1. H-saturated Si$_{0.5}$Ge$_{0.5}$(100)-(2×1) with one H per dimerized surface atom, band of the N-C stretch of CH3 bonded to N (mixed with the C-C stretch of CH3 bonded to C; 3 modes per cell) at the reacting site after the step Si-H* + Hf(NEtMe)4 → Si-Hf(NEtMe)3* + HNEtMe, cell covering 1.2 square nanometres: r2SCAN+rVV10 (remark: one random arrangement of the alloy; the product may have lower forms) average length of the stretching bonds 1.453 Å, bond-parallel Cartesian force constant k$_∥$ between the two bonded atoms 19.5 eV/Å², weight of the assigned motion in the band 39 %
2. β-phase Si$_3$N$_4$ (0001) surface with areal densities of 6.0 NH$_2$/nm² and 6.0 NH/nm², band of the antisymmetric C-H stretch of CH3 bonded to O (4 modes per cell) at the reacting site after the step N-H* + Si(nPr)(OMe)3 → N-Si(nPr)(OMe)2* + MeOH, cell covering 1.5 square nanometres: rev-vdW-DF2 (remark: the product may have lower forms) average length of the stretching bonds 1.104 Å
3. aminated monoclinic HfO2(001), with 3.8 bridging NH2 and 3.8 bridging OH per nm², band of the Mo-O stretch of O bonded to Hf and Mo (mixed with the wag of NH2 bonded to two Hf; one mode per cell) at the reacting site after the step N-H* + MoO2Cl2 → N-MoO2Cl* + HCl, 1.1 nm² cell: PBEsol (remark: the product may have lower forms) average length of the stretching bonds 1.796 Å
4. α-cristobalite SiO$_2$(101) slab bearing 4.9 single silanols (≡Si-OH) per square nanometer of surface, band of the O-H stretch of OH bonded to Hf (the lower in wavenumber of 2 such; one mode per cell) at the reacting site after the step Hf-O-H* + Ti(OMe)4 → Hf-O-Ti(OMe)3* + MeOH (earlier: HfCl4 binds at O-H and loses Cl as HCl, then H2O replaces the grafted group's Cl with OH, releasing HCl (three times)), cell covering 1.6 square nanometres: PBEsol (remark: the product may have lower forms) average length of the stretching bonds 0.972 Å
5. adsorbate-free Mo(110), band of the Al-C stretch of CH3 bonded to Al and Mo (mixed with the Mo-C stretch of CH3 bonded to Al and Mo; one mode per cell) at the reacting site after the step AlHMe2 → AlMe2* + H*, cell covering 1.1 square nanometres: r2SCAN+rVV10 (remark: the product may have lower forms) average length of the stretching bonds 2.087 Å, bond-parallel Cartesian force constant k$_∥$ between the two bonded atoms 5.0 eV/Å²
6. otherwise H-covered Si(111), band of the symmetric Si-H stretch of SiH3 bonded to Si (2 modes per cell) at the reacting site after the step Si2H6(g) → SiH3* + SiH3* (at two neighbouring top atoms (bare Si and bare Si)), 1.2 nm² cell: rev-vdW-DF2 (remark: the product may have lower forms) average length of the stretching bonds 1.497 Å
7. amorphous InGaZnO$_4$ slab bearing 6.9 OH per square nanometer of surface, band of the Ga-O stretch of O bonded to Ga and Si (one mode per cell) at the reacting site after the step O-SiH2(NHtBu)* + H2O → O-SiH2(OH)* + tBuNH2 (earlier: SiH2(NHtBu)2 binds at O-H and loses NHtBu as tBuNH2), cell covering 1.2 square nanometres: r2SCAN+rVV10 (remark: one small patch, and a learned potential made the glass; the product may have lower forms) average length of the stretching bonds 1.804 Å, bond-parallel Cartesian force constant k$_∥$ between the two bonded atoms 16.8 eV/Å², weight of the assigned motion in the band 66 %